crystal & space group & method & result \\
\hline
CuMnRhO$_{6}$ & C2/c & r2SCAN+U & average Cu Bader charge 1.36 e; average Mn Bader charge 2.02 e; average Rh Bader charge 1.90 e; average O Bader charge -0.88 e \\
LiCeUSe4 & Imma & r2SCAN+rVV10 & Bader volume averaged over Li sites 4.5 Å^3; Bader volume averaged over Ce sites 21.2 Å^3; Bader volume averaged over U sites 20.9 Å^3; Bader volume averaged over Se sites 40.5 Å^3 \\
RbKPtP$_{2}$ & Cmcm & r2SCAN+rVV10 & shortest P–P distance 2.18 angstrom; nearest-neighbour Pt–P distance 2.41 angstrom; nearest-neighbour K–P distance 3.27 angstrom; nearest-neighbour Rb–P distance 3.40 angstrom \\
NaMg(SO4)F·2H2O & P21/m & r2SCAN with spin–orbit coupling & SOC-corrected r2SCAN band gap 6.00 eV \\
CsMoO$_{2}$(NO$_{3}$)$_{3}$ & C2 & r2SCAN shifted to the HSE06 gap & long-wavelength refractive index 1.70; electronic dielectric constant 2.90; real refractive index (589 nm) 1.74; long-wavelength refractive-index anisotropy 0.044; double refraction for 589 nm light 0.044; V$_{d}$ 31 \\
ZrMn$_{4}$Ge$_{6}$ & Fmm2 & DFT-r2SCAN & 4d-projected local density of states at the Fermi level per eV per zirconium atom 0.73; 3d-projected local density of states at the Fermi level per eV per manganese atom 0.88; 4s-projected local density of states at the Fermi level per eV per germanium atom 0.027; 4p-projected local density of states at the Fermi level per eV per germanium atom 0.25 \\
YPd$_{3}$Ga$_{2}$ & P6/mmm & DFT-r2SCAN & R(450 nm) 38 %; R(550 nm) 58 %; R(633 nm) 60 %; R(650 nm) 61 % \\
In2ZrBr6 & P4/mnc & r2SCAN+rVV10 & m*$_{DOS}$ (electrons) 2.5 m_e; N$_{c}$ at room temperature 1e+20 cm^-3; CB1–CB2 separation 0.00 eV; hole mass 1.1 m_e; density of states effective mass of holes 1.9 m_e; valence band effective density of states N$_{v}$ at room temperature 6.8e+19 cm^-3 \\
SrCoIO$_{6}$ & P312 & DFT-r2SCAN & average Sr Bader charge 1.72 e; average Co Bader charge 1.52 e; average I Bader charge 3.56 e; average O Bader charge -1.13 e \\
K$_{3}$YPu$_{2}$Se$_{6}$ & C2/m & r2SCAN+rVV10 shifted to the HSE06 gap & calculated energy difference ΔE (absorption onset minus band gap) 0.21 eV; energy at which direct absorption first reaches 10 per micrometre 3.73 eV; 589 nm absorption coefficient due to k-conserving transitions 0.00 per μm; maximum theoretical PV efficiency for a 0.5-micrometer-thick absorber (direct absorption only) 7.6 % \\
Lu$_{3}$Ni$_{8}$Al & P6$_{3}$/mmc & DFT-r2SCAN & imaginary dielectric function ε$_{2}$ (interband only) at 0.5 eV 95; imaginary dielectric function ε$_{2}$ (interband only) at 0.75 eV 72; imaginary dielectric function ε$_{2}$ (interband only) at 1 eV 48; imaginary dielectric function ε$_{2}$ (interband only) at 1.25 eV 34; imaginary dielectric function ε$_{2}$ (interband only) at 1.5 eV 29; imaginary dielectric function ε$_{2}$ (interband only) at 2 eV 21 \\
Y$_{2}$NS & R3m & DFT-r2SCAN & V/N 18 A^3/atom \\